Calculated properties

Crystal & Symmetry & Case & Functional & Remark & Result \\
\hline
amorphous gallium-zinc oxide (1:2 Ga:Zn) & - & H atom (of a hydroxyl; nearest O at 0.984 and 1.89 Å; its O has Ga at 1.91 Å (which has 4 O), Zn at 2.02 Å (4 O)) at interstitial H (charge +1; as a hydroxyl; nearest metals Ga at 2.5 Å, Zn at 2.5 Å, Zn at 2.8 Å, Ga at 3.0 Å and Zn at 3.3 Å) & r2SCAN & such values missed their lab check, which had only other elements; a learned potential made the glass; includes a lasting rearrangement of the glass & ²H quadrupole coupling constant C_Q 0.236 MHz; EFG asymmetry parameter η 0.11 \\
surface reaction Si₃H₈_ad → SiH₃SiHSiH₃_ad + H_ad on Si-terminated NbSi₂(101̄2) in the presence of 6.5 coadsorbed Br per nm² & - & A = 1.53 nm² & rev-vdW-DF2 & this method missed its lab check on clean surfaces' barriers; the surface itself rearranges; an adsorbed state may be short-lived; the layer rearranges into a higher form than its reference, and a lower one may exist; the barrier may be far too high, as the top wasn't joined to the reactant; getting through the layer probably has a higher barrier; no saddle, as the path falls straight to the products & barrier along the proposed path, relative to the adsorbed reactant 0.95 eV \\
Ge & - & platinum on a lattice site, charge-state-specific ground-state geometry & DD-r²SCAN & the spin is unsure & lowest principal value of the defect elastic dipole, q = -1, Fermi energy at the valence-band maximum (expansion positive) -6.2 eV; elastic dipole tensor, middle principal component, q = -1, E_F at VBM, positive if the defect expands the lattice -1.2 eV; largest eigenvalue of the defect force-dipole tensor at charge -1, with the Fermi level at the valence band edge (positive when the defect expands the lattice) 7.4 eV \\
wurtzite-type Al₀.₆₇Sc₀.₃₃N(0001) capacitor with Ti-terminated TiN(111) electrodes at zero bias & - & 8 cation planes thick, ordered alloy with zigzag chains of the rarer cation, rock-salt TiN strained to fit the film, single domain, with Ga in place of all the outermost cations at its top interface, polarized toward the top interface & HSE06 band edges on the r²SCAN+rVV10 line-up & this method missed its lab check; the electrode is strained by up to 5.6%; an interface reacted & electron SBH at the interface on the tail side of the polarization vector 0.84 eV; electron barrier Φ_e at the interface with positive bound polarization charge 0.95 eV; p-type SBH (polarization away from the interface) 3.29 eV; hole SBH at the interface on the head side of the polarization vector 3.19 eV \\
interstitial H near the HfO₂–InAs(001) interface (In-terminated InAs) & - & 7.1 Å into the InAs from interface 2, the lower cation-terminated (001) face of InAs against HfO2, bonded to 1 As at charge +1, bonded to 1 In at charge -1, Fermi level at the VBM of InAs, against H2 molecules & r2SCAN & one site in one model; not checked against measurements & E_f (q = 0) 1.71 eV \\
monoclinic HfO₂ & P2₁/c & hafnium-site lanthanum neighboring hafnium-site zirconium, charge +2, spin 3/2, about C1 symmetry, nucleus: O with 1 Zr at 2.10 Å, 2 Hf at 2.10 to 2.24 Å and 1 O at 2.31 Å, 8.02 Å from the atom with the most spin & HSE06 & - & p-orbital spin population in the atom's PAW sphere 0.363 electrons \\
additional C atom in a-TaC & - & mean of the supercells, without zero-point correction & PBEsol on rescaled r²SCAN geometries & not checked against measurements; the glass itself settled at a site, which makes this unsure; a cell of the glass isn't fully settled; the settled glass's own saddles weren't calculated, which makes the barrier unsure; a most stable site has a host atom moved to another place, and a lower one may have been missed; the chain of hops may not join up in DFT; exchange with the host's own atoms wasn't searched, and may be easier; for H in metallic glasses such barriers are mostly above the measured ones; a learned potential made the glass & diffusion activation energy 3.11 eV \\
amorphous indium-zinc oxide (1:2 In:Zn) & - & In atom (with a share of the trapped electrons; neighbours O at 2.14, 2.22, 2.24 and 2.46 Å; nearest metal Zn at 2.69 Å; 2.37 Å from the defect) at an O vacancy (charge 0; the missing O was bonded to 1 In and 3 Zn; nearest metals Zn at 1.7 Å, In at 2.4 Å, Zn at 2.4 Å, Zn at 2.7 Å and Zn at 3.0 Å) & LAK on r²SCAN geometries & such values missed their lab check, which had only other elements; a learned potential made the glass & ¹¹⁵In NQCC (C_Q) -332 MHz; EFG asymmetry parameter η 0.29 \\
BN & F-43m & C on B's site next to Mg on B's site, in its lowest form at each charge & HSE06 & not checked against measurements & lowest principal value of the defect elastic dipole, q = +1, Fermi energy at the valence-band maximum (expansion positive) 18.0 eV; elastic dipole tensor, middle principal component, q = +1, E_F at VBM, positive if the defect expands the lattice 22.0 eV; largest eigenvalue of the defect force-dipole tensor at charge +1, with the Fermi level at the valence band edge (positive when the defect expands the lattice) 24.1 eV \\
reaction Ir(PF3)* → Ir* + PF3* on Si-terminated IrSi(011) (axes b < a < c) precovered with 10.2 P per nm² & - & A = 1.57 nm² & RPBE//rev-vdW-DF2 & this method puts whole depositions too far uphill; the surface itself rearranges; the layer rearranges into a higher form than its reference, and a lower one may exist; an adsorbed state may be short-lived & Δ_rE for separately adsorbed species 1.60 eV \\
oxygen interstitial (O_i) in a-In-Ga-Zn-O with In:Ga:Zn = 1:1:2 & - & at a site where it rests at charge 0 as a peroxide ion, with O bonded to Ga at 1.89 Å, Ga at 1.97 Å, and O bonded to Zn at 2.10 Å, In at 2.14 Å, Fermi level at the conduction band minimum, against ½O2 & HSE06 (relaxed in HSE06) & a learned potential made the glass; not checked against measurements, and a related check on crystals missed; one site in one model; includes a lasting rearrangement of the glass & E_f (q = -2) -1.51 eV \\
substitutional yttrium on an ruthenium site in a-Ru₅₀Zr₅₀ & - & averaged over sites & RPBE on r²SCAN geometries & not checked against measurements; a learned potential made the glass & formation energy of the substitutional atom, bulk Y and Ru references 1.42 eV \\
clean Si(001)-2x1 with its in-plane lattice constant changed by −1.5% & - & neutral Sb atom on Si's site, surface supercell of 2.29 nm² & r²SCAN+rVV10 & this method missed its lab check; may include the trapping of the dopant's carrier; the reference's carrier lies at the surface, so it depends on that one's depth & E_seg(9→2), negative = favourable -0.56 eV \\
a (001) superlattice of perovskite BaTiO3 and BaZrO3 & - & 2 and 2 cation planes in turn, stress-free, space group Pnc2, pseudocubic axes a ≤ b & PBEsol on r²SCAN+rVV10 geometries & not checked against measurements & average a-axis dynamical effective charge of zirconium 6.20 e; average Born effective charge of Zr along the b axis 6.20 e; ⟨Z*_cc⟩ of Zr 6.54 e; average a-axis dynamical effective charge of oxygen -2.81 e; average Born effective charge of O along the b axis -2.81 e; ⟨Z*_cc⟩ of O -3.00 e \\
amorphous gallium-zinc oxide (1:1 Ga:Zn) & - & Ga atom (bonded to 4 O; 2.36 Å from the defect) at interstitial H (charge -1; as a hydroxyl; nearest metals Ga at 2.4 Å, Zn at 2.5 Å, Zn at 2.5 Å, Ga at 2.8 Å and Ga at 3.0 Å) & r2SCAN & not checked against measurements; a learned potential made the glass; metals trap two of the electrons; without the cell's charged background, about 0.2 eV higher per unit of positive charge; with the core hole its sign may differ & initial-state ΔBE(Ga 1s) vs. the Ga mean in the defect-free film -0.17 eV; initial-state gallium 1s core-electron binding energy minus that of the same atom without the defect 0.23 eV \\
reactant complex of the gas-phase protolysis SnCl₂ + (CH₃)₂NNH₂ → Sn(CH₃N(CH₃)NH)Cl + HCl & - & spin singlet & r²SCAN-D4//ωB97X-D3(BJ) & not checked against measurements & H_rel (298 K, separated reactants as zero) -118.1 kJ mol⁻¹ \\
S-decorated O vacancy near the interface of amorphous SiO₂ on amorphous InGaZnO₄ & - & a-InGaZnO₄ side of interface 1, d = 6.4 Å & HSE06 & one site in one model & net spin polarization N↑ − N↓ in charge state 0 0.00 μ_B; S–Ga bond length, the shortest bond of the S atom, in charge state 0 2.286 Å; q_IAO(S), charge state 0 -0.47 e \\
manganese cluster containing 6 atoms, supported on molybdenum(110) & - & no chemical reaction with the support & RPBE & the same calculation in r2SCAN+rVV10 missed its lab check & E_upright/heaped − E_flat 1.10 eV \\
GeSe₂ (amorphous) & - & reaction Se-Se + HBr → Se-Br + H-Se of one molecule with one Se-Se bond, at one 2.34 Å bond picked for a low transition state and for a low product, with the attacked Se bonded to 1 Se and 1 Ge, and the leaving Se to 1 Se and 1 Ge at an angle of 101° to the bond & r²SCAN on r²SCAN+rVV10 geometries & barely checked against measurements; a learned potential made the glass; other bonds change too; probably about 0.2 eV too low, to judge by coupled cluster on molecules; the highest of 2 saddles & activation energy relative to the molecule's lowest-energy state next to the bond 1.13 eV \\
amorphous SiO₂ with 4.1 OH groups/nm² & - & O atom (in a molecule with no bond to the surface; bonded to C; accepting 2 H bonds from O) of intact adsorbed HCHO, areal coverage of 0.69 per square nanometer & PBEsol ΔSCF on r²SCAN+rVV10 geometries & not checked against measurements; one small patch, and a learned potential made the glass; the surface is metastable, as it has a lower form; at best metastable, as a reacted form is lower; less sure, as electrons probably drifted into a level that the hole pulls down & O 1s XPS chemical shift referenced to the O atom bonded to C in the free HCHO molecule 0.07 eV \\
amorphous Ir₅₀Ti₅₀ (a-Ir₅₀Ti₅₀) & - & liquid-quenched & PBEsol & a learned potential made the glass & minimum Ir–Ir nearest-neighbour separation 2.55 Å; shortest d(Ir–Ti) 2.35 Å; minimum Ti–Ti nearest-neighbour separation 2.61 Å \\
3C-SiC & F-43m & Rh on Si's site, 3C polytype, charge -1, spin 1, about Cs symmetry, nucleus: Rh with 4 C at 2.02 Å, part of the defect and with the most spin & r²SCAN on HSE06 geometries & transition-metal guests' couplings missed their lab check; the ground state is unsure; the orbital term is left out, and may be large & A_iso(¹⁰³Rh) 13.4 MHz; anisotropic ¹⁰³Rh hyperfine constant b (A∥ = a + 2b) 2.12 MHz \\
polar orthorhombic (Pca21) HfO2 with Sc on 6.25% of the cation sites and P on 6.25% of the cation sites & - & stress-free, one quasi-random Hf28Sc2P2O64 cell & HSE06 & not checked against measurements & a lattice parameter 5.299 Å; b-axis length 5.016 Å; c-axis length 5.061 Å \\
HCO bound to the Si-terminated (210) face of HfSi (unit cell with b < c < a) & - & - & rev-vdW-DF2 & - & q_Bader(ads) -1.54 e; work function shift on adsorption at 1 adsorbate per 1.07 nm² 0.28 eV; ω_max of the adsorbate (harmonic) 2719 cm^-1 \\